{"formula": "Zn4Mn3Fe", "sg": "P4/mmm", "xc": "LAK", "calculated E_gap [eV]": 0.00}